HSE06 + SOC predicts that the In0.125Al0.375Ga0.5As/In0.375Al0.625As0.25P0.75 interface grown on Al0.1875Ga0.8125As(001) has an E_c(In0.375Al0.625As0.25P0.75) - E_c(In0.125Al0.375Ga0.5As) of -0.108 eV, an E_v(In0.125Al0.375Ga0.5As) - E_v(In0.375Al0.625As0.25P0.75) of 0.507 eV, a calculated energy gap of In0.125Al0.375Ga0.5As of 1.679 eV and a calculated energy gap of In0.375Al0.625As0.25P0.75 of 2.078 eV.
r²SCAN with HSE06 band edges gives ScNiGa2 on BAs(001) (remark: this method failed its lab check) an n-type SBH of 1.01 eV and a p-type SBH of 0.75 eV.
r²SCAN gives largely disordered Au3Al on amorphous ZrO2 with 4.5 O/nm² between them (remark: a learned potential made the glass; this method failed its lab check) an effective work function of 4.841 eV.
r²SCAN+rVV10 predicts that Cmcm Ta3N5 (110) grown on P63mc AlN (11-20) has an interfacial work of separation of 2.04 J m-2, a shortest film–substrate distance of 1.86 angstrom and a potential step due to the interface dipole of -0.18 eV.
r²SCAN+rVV10 predicts that F-43m ZnTe(100) on I-42d CdSnP2(100), fit 3 has an interfacial work of separation of 1.68 J m-2, a shortest cross-interface distance d_min of 2.32 angstrom and an interface dipole barrier of 1.21 eV.
r²SCAN gives amorphous Tb2Ti2O7 on GaN (remark: a learned potential made the glass) a gate dielectric density of 5.923 g/cc and an ε_inf (insulator) of 4.282.
r²SCAN+rVV10 gives F-43m BN (110) grown on Pnnm In4Te3 (010) an interfacial work of separation of 0.21 J m-2, a shortest film–substrate distance of 2.89 angstrom and a potential step due to the interface dipole of 0.11 eV.
r²SCAN gives amorphous HfO2 with a crystalline Ir3Ta metal gate, with 7 interfacial O atoms per nm² (remark: a learned potential made the glass) a metal work function after separation from the dielectric of 5.846 eV and an unrelaxed work of separation of 3.198 J m-2.
r²SCAN+rVV10 gives R-3m HgIn(11-20) on F-43m CdS(100) (remark: this method failed a lab check: work of separation) an interfacial work of separation of 0.91 J m-2.
HSE06 + SOC gives the InAs0.8125P0.1875/In0.625Al0.0625Ga0.3125As interface grown on InAs0.8125P0.1875(001) an E_c(In0.625Al0.0625Ga0.3125As) - E_c(InAs0.8125P0.1875) of 0.019 eV, an E_v(InAs0.8125P0.1875) - E_v(In0.625Al0.0625Ga0.3125As) of -0.110 eV, a calculated energy gap of InAs0.8125P0.1875 of 0.484 eV and a calculated energy gap of In0.625Al0.0625Ga0.3125As of 0.392 eV.
r²SCAN+rVV10 with HSE06 band edges gives P-6m2 TaN (11-20)/Pbcm CaNb2O4 (010) (remark: this method failed a lab check: a barrier's change between two metals on one substrate) an n-type SBH of 2.08 eV and a p-type SBH of 0.01 eV.
r²SCAN+rVV10 gives P63mc InN (10-10) grown on P212121 BaSiO3 (001) an interfacial work of separation of 1.51 J m-2, a shortest film–substrate distance of 2.16 angstrom and a potential step due to the interface dipole of 1.68 eV.
r²SCAN predicts that crystalline TcW on amorphous HfO2 with 4.5 O/nm² between them (remark: a learned potential made the glass) has a metal work function after separation from the dielectric of 5.357 eV and an unrelaxed work of separation of 2.467 J m-2.
HSE06 + SOC predicts that InP/In0.875Al0.125As0.5P0.5 on InP(001) has an E_c(In0.875Al0.125As0.5P0.5) - E_c(InP) of -0.061 eV, an E_v(InP) - E_v(In0.875Al0.125As0.5P0.5) of -0.223 eV, a calculated energy gap of InP of 1.384 eV and a calculated energy gap of In0.875Al0.125As0.5P0.5 of 1.101 eV.
r²SCAN+rVV10 predicts that P-62m Pd2Si (11-21) grown on I4122 CdAs2 (110) has a shortest film–substrate distance of 2.46 angstrom and a potential step due to the interface dipole of 1.20 eV.
r²SCAN with HSE06 band edges gives a ZrMo2 contact to 4H-SiC (0001) (remark: this method failed its lab check) an n-type SBH of 0.99 eV and a p-type SBH of 2.15 eV.
r²SCAN with HSE06 band edges gives an YCu2 contact to α-Ga2O3 (0001) (remark: this method failed its lab check) an n-type SBH of 0.32 eV and a p-type SBH of 4.31 eV.
r²SCAN+rVV10 gives P42/mnm MoO2 (100) grown on Pnma YScO3 (110) (remark: this method failed a lab check: work of separation) an interfacial work of separation of 1.94 J m-2.
r²SCAN predicts that Nb3Au2 on GaP(001) has an interface energy of -0.33 J m-2.
r²SCAN+rVV10 predicts that Fd-3m YIr2 (111) grown on P-31c Ti3O (0001) has an interfacial work of separation of 4.34 J m-2, a shortest film–substrate distance of 2.54 angstrom and a Φ(YIr2) − Φ(Ti3O) of -1.04 eV.
r²SCAN+rVV10 gives P-62m TaN (10-11) grown on Pnma Ba3GeO (010) a shortest film–substrate distance of 1.87 angstrom and a potential step due to the interface dipole of 2.04 eV.
r²SCAN with HSE06 band edges gives a Mo5Si3 contact to Si (111), with interfacial In (remark: this method failed its lab check) an n-type SBH of 0.58 eV and a p-type SBH of 0.54 eV.
r²SCAN+rVV10 with HSE06 band edges predicts that P63/mmc Tc(0001) on R-3m AgScO2(01-12) (remark: this method failed a lab check: a barrier's change between two metals on one substrate) has an n-type SBH of 1.10 eV and a p-type SBH of 2.42 eV.
r²SCAN gives an OsO2 contact to SiGe (110) an interface energy of -4.28 J m-2.
r²SCAN+rVV10 with HSE06 band edges gives P4/nmm ZrSiS (001)/Pm-3m CsHgF3 (100) (remark: this method failed a lab check: a barrier's change between two metals on one substrate) an n-type SBH of 0.11 eV and a p-type SBH of 2.22 eV.
r²SCAN gives Si(111)/Er3Si5(0001) heterointerface with B atoms occupying Si sites (1.3 × 10¹⁴ atoms per square centimeter) (remark: another sort of site lies lower; an idealized interface; this method failed its lab check) a total energy with the impurity replacing Si in the interior of Si minus that with it at the main interface site of 0.50 eV, a substitutional dopant energy in the sixth silicon atomic layer from the interface, referenced to the primary interface site of 0.27 eV, an energy at the substitutional site in the third Si atomic layer relative to the main interface site of 0.00 eV, an E(Si site, 2nd atomic layer of Si) − E(main interface site) of 0.14 eV, a substitutional impurity energy in the first atomic plane of silicon, referenced to the principal interfacial site of 0.45 eV and a dopant energy on the Si lattice site in the second Er3Si5 atomic layer from the interface, relative to the primary interface site of 0.12 eV.
r²SCAN+rVV10 predicts that Pnma BeAl2O4 (100) grown on P21/c Pb2O3 (10-1) has an interfacial work of separation of 1.78 J m-2, a shortest film–substrate distance of 1.78 angstrom and a potential step due to the interface dipole of 0.53 eV.
a dielectric-dependent hybrid + SOC gives the BaZrO3/PbSnO3 interface grown on BaSnO3(001) an E_v(BaZrO3) - E_v(PbSnO3) of -0.738 eV, a calculated energy gap of BaZrO3 of 5.264 eV and a calculated energy gap of PbSnO3 of 2.989 eV.
r²SCAN+rVV10 predicts that R-3m NaTlO2 (10-14) grown on Pnma Ca2Si (100) has an interfacial work of separation of 1.23 J m-2, a shortest film–substrate distance of 2.17 angstrom and a potential step due to the interface dipole of 1.28 eV.
r²SCAN predicts that AlRh on amorphous SiO2 (remark: a learned potential made the glass) has an effective work function of 4.191 eV, a metal work function after separation from the dielectric of 4.391 eV and an unrelaxed work of separation of 0.656 J m-2.
r²SCAN gives Zr_Pt at the PtSi(110)/Si0.5Ge0.5(111) interface (0.63 × 10¹⁴ atoms per square centimeter) (remark: another sort of site lies lower; the Fermi level reaches a band edge; an idealized interface; this method failed its lab check) a dopant-induced shift of the electron Schottky barrier of -0.01 eV.
r²SCAN+rVV10 gives the Rh (111)/Fe2P-type Pd2Si (11−21) interface (remark: this method failed its lab check) an interfacial work of separation of 4.24 J m-2, a work of adhesion W_ad (at most 2γ_metal) of 4.24 J m-2 and a Young's contact angle of 54 °.